Calculated properties

Within PBEsol on rescaled r2SCAN geometries, a free-standing 0.84 nm thick (10-10) film of MoP (P-6m2) (6 atomic layers, unlike faces with the top one P-terminated, with 9.7 O atoms/nm² adsorbed in an ordered layer on the top face, 300 K, current along [1-210]) (remark: not checked against measurements) is found to have a ballistic conductance per width (Fermi level shifted by -0.2 eV) of 5.72 G₀/nm, a ballistic conductance per width (Fermi level shifted by -0.1 eV) of 5.98 G₀/nm, a ballistic conductance per width (Fermi level shifted by +0.1 eV) of 6.04 G₀/nm and a ballistic conductance per width (Fermi level shifted by +0.2 eV) of 5.76 G₀/nm.
Within PBEsol on rescaled r2SCAN geometries, a free-standing (001) nanofilm (thickness 1.29 nm) of diplatinum silicide (Pt₂Si) (I4/mmm) (9 atomic planes, both outermost planes Si, [110] transport at 300 K) (remark: not checked against measurements) is found to have a ballistic conductance per width (Fermi level shifted by -0.2 eV) of 8.77 G₀/nm, a ballistic conductance per width (Fermi level shifted by -0.1 eV) of 8.77 G₀/nm, a ballistic conductance per width (Fermi level shifted by +0.1 eV) of 6.78 G₀/nm and a ballistic conductance per width (Fermi level shifted by +0.2 eV) of 6.92 G₀/nm.
Within r²SCAN, a free-standing (100) nanofilm (thickness 1.06 nm) of titanium(III) nitride (TiN) (Fm3̄m) (5-atomic-layer slab, ordered O adsorption on the top side at a coverage of 5.6 × 10¹⁴ atoms/cm², conduction along [001] at 300 K) (remark: not checked against measurements; partly reconstructed from the ideal cut) is found to have a ballistic conductance per width (Fermi level shifted by -0.2 eV) of 11.0 G₀/nm, a ballistic conductance per width (Fermi level shifted by -0.1 eV) of 11.2 G₀/nm, a ballistic conductance per width (Fermi level shifted by +0.1 eV) of 12.6 G₀/nm and a ballistic conductance per width (Fermi level shifted by +0.2 eV) of 13.7 G₀/nm.
Within r²SCAN, a free-standing 1.27 nm thick (10-10) film of Ti (P63/mmc) (10 atomic layers, both faces Ti-terminated and cut 0.85 Å above the next layer, 300 K, current along [1-210]) (remark: not checked against measurements; magnetic here, unlike the bulk, perhaps spuriously; functionals differ widely on its moments) is found to have a ballistic conductance per width (Fermi level shifted by -0.2 eV) of 10.2 G₀/nm, a ballistic conductance per width (Fermi level shifted by -0.1 eV) of 9.04 G₀/nm, a ballistic conductance per width (Fermi level shifted by +0.1 eV) of 10.2 G₀/nm and a ballistic conductance per width (Fermi level shifted by +0.2 eV) of 11.6 G₀/nm.
Within PBEsol on rescaled r2SCAN geometries, a free-standing (111) nanofilm (thickness 1.19 nm) of metallic silver (Ag) (Fm3̄m) (5-atomic-layer slab, ordered O adsorption on the top side at a coverage of 6.9 × 10¹⁴ atoms/cm², conduction along [101̄] at 300 K) (remark: not checked against measurements) is found to have a ballistic conductance per width (Fermi level shifted by -0.2 eV) of 8.22 G₀/nm, a ballistic conductance per width (Fermi level shifted by -0.1 eV) of 8.27 G₀/nm, a ballistic conductance per width (Fermi level shifted by +0.1 eV) of 9.87 G₀/nm and a ballistic conductance per width (Fermi level shifted by +0.2 eV) of 8.98 G₀/nm.
Within PBEsol on rescaled r2SCAN geometries, a free-standing (100) nanofilm (thickness 0.72 nm) of ditantalum silicide (Ta₂Si) (I4/mcm) (7 atomic planes, both outermost planes Si, [010] transport at 300 K) (remark: not checked against measurements) is found to have a ballistic conductance per width of 4.58 G₀/nm, a ballistic conductance per cross-sectional area of 0.495 ×10¹⁵ S/m², a ratio to the bulk's ballistic conductance per area of 1.25 and a ratio to the bulk's conductivity (at the same constant relaxation time) of 1.20.
A free-standing (010) nanofilm (thickness 3.09 nm) of titanium disilicide (TiSi₂) (Fddd) (slab of 45 atomic planes at 300 K, two silicon-terminated surfaces, each cut 0.72 Å above the next titanium plane, current flow parallel to [100], indexed with a shortest and c longest) was studied in RPBE on rescaled r2SCAN geometries (remark: not checked against measurements), where its ballistic conductance per width equals 23.5 G₀/nm, its ballistic conductance per cross-sectional area equals 0.583 ×10¹⁵ S/m², its ratio to the bulk's ballistic conductance per area equals 0.882 and its ratio to the bulk's conductivity (at the same constant relaxation time) equals 0.692.
A free-standing (110) nanofilm (thickness 3.11 nm) of copper dialuminide (CuAl₂) (I4/mcm) (29-layer slab, Al-terminated on both sides, outermost Al–Al interlayer spacing 1.35 Å before relaxation, ordered N adlayer on the top surface at 4.9 atoms/nm², transport along [001] at 300 K) was studied in r²SCAN (remark: not checked against measurements), where its ballistic conductance per width (Fermi level shifted by -0.2 eV) equals 24.7 G₀/nm, its ballistic conductance per width (Fermi level shifted by -0.1 eV) equals 23.3 G₀/nm, its ballistic conductance per width (Fermi level shifted by +0.1 eV) equals 23.7 G₀/nm and its ballistic conductance per width (Fermi level shifted by +0.2 eV) equals 25.6 G₀/nm.
A free-standing (100) nanofilm (thickness 0.67 nm) of niobium monophosphide (NbP) (I4₁md) (4-atomic-layer slab, ordered O adsorption on the top side at a coverage of 2.6 × 10¹⁴ atoms/cm², conduction along [010] at 300 K) was studied in PBEsol on rescaled r2SCAN geometries (remark: not checked against measurements; functionals differ widely on its moments), where its ballistic conductance per width (Fermi level shifted by -0.2 eV) equals 3.30 G₀/nm, its ballistic conductance per width (Fermi level shifted by -0.1 eV) equals 2.67 G₀/nm, its ballistic conductance per width (Fermi level shifted by +0.1 eV) equals 2.90 G₀/nm and its ballistic conductance per width (Fermi level shifted by +0.2 eV) equals 3.18 G₀/nm.
A free-standing (100) nanofilm (thickness 3.15 nm) of OsAl (Pm3̄m) (21 atomic planes, both outermost planes Al, [010] transport at 300 K) was studied in r²SCAN (remark: not checked against measurements), where its ballistic conductance per width (Fermi level shifted by -0.2 eV) equals 50.4 G₀/nm, its ballistic conductance per width (Fermi level shifted by -0.1 eV) equals 47.9 G₀/nm, its ballistic conductance per width (Fermi level shifted by +0.1 eV) equals 42.1 G₀/nm and its ballistic conductance per width (Fermi level shifted by +0.2 eV) equals 37.2 G₀/nm.
A free-standing 1.17 nm thick (001) film of TaAs (I41md) (8 atomic layers, unlike faces with the top one Ta-terminated, with 8.4 N atoms/nm² adsorbed in an ordered layer on the top face, 300 K, current along the less conductive in-plane <100> axis) was studied in RPBE on rescaled r2SCAN geometries (remark: not checked against measurements), where its ballistic conductance per width equals 4.94 G₀/nm, its ballistic conductance per cross-sectional area equals 0.323 ×10¹⁵ S/m², its ratio to the bulk's ballistic conductance per area equals 7.98 and its ratio to the bulk's conductivity (at the same constant relaxation time) equals 5.43.
Within r²SCAN, a free-standing (110) nanofilm (thickness 1.76 nm) of Os₂Al₃ (I4/mmm) (8-layer slab at 300 K, current in the [11̄1̄] direction) (remark: not checked against measurements) is found to have a ballistic conductance per width of 7.88 G₀/nm, a ballistic conductance per cross-sectional area of 0.347 ×10¹⁵ S/m², a ratio to the bulk's ballistic conductance per area of 1.16 and a ratio to the bulk's conductivity (at the same constant relaxation time) of 0.784.
Within GGA-PBEsol, a free-standing 1.84 nm thick (110) film of Ni (Fm-3m) (15 atomic layers, 300 K, current along [1-10]) (remark: not checked against measurements) is found to have a ballistic conductance per width (Fermi level shifted by -0.2 eV) of 33.7 G₀/nm, a ballistic conductance per width (Fermi level shifted by -0.1 eV) of 34.8 G₀/nm, a ballistic conductance per width (Fermi level shifted by +0.1 eV) of 39.1 G₀/nm and a ballistic conductance per width (Fermi level shifted by +0.2 eV) of 36.1 G₀/nm.
A free-standing (001) nanofilm (thickness 1.23 nm) of palladium monosilicide (PdSi) (Pnma) (16 atomic layers thick, terminated on each side by Si 0.73 Å above the next Pd plane before relaxation, current in the [100] direction at 300 K) was studied in PBEsol + non-self-consistent spin-orbit coupling on rescaled r2SCAN geometries (remark: not checked against measurements), where its ballistic conductance per width equals 6.15 G₀/nm, its ballistic conductance per cross-sectional area equals 0.390 ×10¹⁵ S/m², its ratio to the bulk's ballistic conductance per area equals 0.649 and its ratio to the bulk's conductivity (at the same constant relaxation time) equals 0.391.
A free-standing (0001) nanofilm (thickness 0.45 nm) of rhenium (Re) (P6₃/mmc) (2-layer slab at 300 K, current in the [112̄0] direction) was studied in r²SCAN (remark: not checked against measurements), where its ballistic conductance per width equals 8.45 G₀/nm, its ballistic conductance per cross-sectional area equals 1.47 ×10¹⁵ S/m², its ratio to the bulk's ballistic conductance per area equals 1.32 and its ratio to the bulk's conductivity (at the same constant relaxation time) equals 1.22.
A free-standing (112) nanofilm (thickness 0.68 nm) of niobium monoarsenide (NbAs) (I4₁md) ([111̄] transport at 300 K, asymmetrically terminated film of 6 atomic planes, Nb-terminated top side decorated with ordered N adatoms at an areal density of 3.2 nm⁻²) was studied in PBEsol on rescaled r2SCAN geometries (remark: not checked against measurements; functionals differ widely on its moments), where its ballistic conductance per width (Fermi level shifted by -0.2 eV) equals 1.26 G₀/nm, its ballistic conductance per width (Fermi level shifted by -0.1 eV) equals 1.41 G₀/nm, its ballistic conductance per width (Fermi level shifted by +0.1 eV) equals 2.68 G₀/nm and its ballistic conductance per width (Fermi level shifted by +0.2 eV) equals 2.68 G₀/nm.